Calculated properties

With LAK on r²SCAN geometries, we obtain for an O atom (bonded to 1 In and 2 Ga; 1.75 Å from the defect) at an O vacancy holding one H (charge +1; as H on metal; the missing O was bonded to 1 In and 2 Ga; nearest metals In at 1.6 Å, Ga at 1.9 Å, Ga at 3.2 Å, In at 3.2 Å and Ga at 3.3 Å) in a-In-Ga-O (cation ratio In:Ga = 2:1) (remark: such values missed their lab check; a learned potential made the glass; includes a lasting rearrangement of the glass) a ¹⁷O quadrupolar coupling constant C_Q of 5.29 MHz.